Compound & Space group & Case & Functional & Remark & Result \\
\hline
Ni(acac)2 adsorbed on Al-terminated Ni2Al3(10-11) & - & acac: acetylacetonate & detailed balance with unit sticking on r²SCAN+rVV10//rev-vdW-DF2 & the same calculation in rev-vdW-DF2 missed its lab check on binding energies & log10 of the desorption rate constant in s⁻¹ (200 °C) -41.7; log10 of the desorption rate constant in s⁻¹ (300 °C) -31.1; log10 of the desorption rate constant in s⁻¹ (400 °C) -23.6 \\
a-InGaZnO$_{4}$ (cooling rate 270 K/ps) & - & O atom (of a hydroxyl; neighbours Zn at 2.06 Å (which has 4 O), In at 2.11 Å (5 O), Zn at 2.26 Å (5 O); H at 0.978 Å; 0.98 Å from the defect) at interstitial H (charge +1; as a hydroxyl; nearest metals Zn at 2.2 Å, Ga at 2.4 Å, Zn at 2.6 Å, Zn at 2.7 Å and In at 2.7 Å) & LAK with a full core hole on r²SCAN geometries & such values missed their lab check; a learned potential made the glass & shift of the onset of the O K-edge absorption (relative to the same atom without the defect) 1.65 eV; shift of the centroid of the O K-edge absorption (relative to the same atom without the defect) 0.76 eV \\
ZrHfO$_{4}$ & Pc & carbon replacing oxygen adjacent to fluorine replacing oxygen, polar orthorhombic phase, Hf and Zr in alternate (001) planes, charge -2, spin 1/2, on the O site with 1 Hf and 2 Zr at a mean 2.11 Å and the O site with 2 Hf and 2 Zr at a mean 2.19 Å, about C1 symmetry, nucleus: O with 2 Hf at 2.13 to 2.18 Å and 2 Zr at 2.14 to 2.18 Å, 2.18 Å from the atom with the most spin & DD-PBE0 on HSE06 geometries & - & isotropic ¹⁷O hyperfine coupling a -2.00 MHz; axial ¹⁷O hyperfine coupling b (A∥ = a + 2b) -6.67 MHz; quadrupole coupling eQVzz/h of ¹⁷O -0.83 MHz; net spin on the atom (in its Voronoi cell) 0.082 electrons \\
Mo(110) (clean) & - & band of the antisymmetric deformation of CH3 bonded to Al (mixed with the antisymmetric deformation of CH3 bonded to Al and Mo; 2 modes per cell) at the reacting site after the step AlMe3 → AlMe2* + Me*, 1.1 nm² cell & r²SCAN+rVV10 & such values missed their lab check in r2SCAN+rVV10; the product may have lower forms & harmonic wavenumber (intensity-weighted mean) 1427 cm-1; harmonic wavenumber with D in place of H 1035 cm-1 \\
MgO & Fm-3m & Hg on Mg's site, charge +2, spin 1, about Oh symmetry, nucleus: Mg with 6 O at 2.05 to 2.16 Å, 3.05 Å from the atom with the most spin, mean of 12 alike & DD-PBE0 on HSE06 geometries & the sign means little, as η is near 1 & quadrupole coupling eQVzz/h of ²⁵Mg 2.43 MHz \\
Ag on the Al site at the Σ3 (111)[1-10] symmetric tilt grain boundary of CsCl-type NiAl & - & 7.04 solute atoms per nm² & PBEsol + Landauer transport & the same calculation in r2SCAN missed its lab check on pure metals' clean boundaries; may not be converged & specific resistance added to the clean boundary's 0.136 fΩ m²; specific resistance 0.815 fΩ m²; mean electron reflection probability 46.9 %; Landauer conductance per area 0.5757 ×10¹⁵ S/m² \\
F segregant at the Ti-terminated Al(111)/TiN(111) coincidence interface & - & substituting on the most open Al site, one solute atom per 0.90 nm², matched at 13:12 surface cells, rotated by 16.1°, TiN strained by -1.7% and -1.7% & r2SCAN & not checked against measurements; an idealized interface, with no sites tried inside the TiN; the solute relaxes over 1 Å off that site & segregation energy from its most stable form, off the lattice sites beside an empty Al site, in bulk Al (negative if bound) -0.21 eV \\
tetragonal (P42/nmc) HfO2 with Ba on 6.25% of the cation sites and compensating vacancies on 3.12% of the O sites & - & clamped to the polar phase's (111) plane at 0% biaxial strain, in its own lowest orientation, one quasi-random Hf30Ba2O62 cell & r2SCAN & not checked against measurements; the tetragonal cell is distorted, and is tetragonal only on average & mean optical permittivity 4.64 \\
a-InGaO (In:Ga = 3:1) & - & O atom (neighbours In at 2.13 Å (which has 6 O), In at 2.21 Å (6 O), In at 2.31 Å (6 O), In at 2.64 Å (7 O)), defect-free, quenched sample 8, 1 eV broadening, energy scale calibrated to ZnO's measured peak & LAK with a full core hole on r²SCAN geometries & not checked against measurements; a learned potential made the glass & peak cross-section of the O K-edge absorption (1st of 2 peaks) 1.12 Mb; peak cross-section of the O K-edge absorption (2nd of 2 peaks) 0.79 Mb \\
wurtzite AlN & P6$_{3}$mc & cobalt replacing aluminum, charge -1, 3 unpaired electrons & r²SCAN + T-matrix & not checked against measurements; the defect's scattering is probably a little low; a charged defect's resonance can depend on the cell's size; leaves out scattering by the defect's spin or reorientation & lowest resonant phonon-scattering frequency (sharp or broad, from the scattering phase shifts) 4.9 THz \\
amorphous SiO2 with 4.1 OH per nm² & - & band of the antisymmetric C-H stretch of CH2 bonded to C and Si (mixed with the antisymmetric C-H stretch of CH2 bonded to two C; one mode per cell) at the reacting site after the step O-H* + O-Si(nPr)Cl2* → (O)2Si(nPr)Cl* + HCl (earlier: Si(nPr)Cl3 binds at O-H and loses Cl as HCl), 1.5 nm² cell & rev-vdW-DF2 & one small patch, and a learned potential made the glass; the product may have lower forms & mean length of the stretching bonds 1.107 Å \\
Ni3Si & Pm-3m & Al on Si's site, rich limits set by the pure elements or spontaneous vacancies, ignoring other compounds & r2SCAN & not checked against measurements & solution energy (Ni-rich, Al from bulk Al) -1.69 eV; solution energy (Si-rich, Al from bulk Al) 0.05 eV \\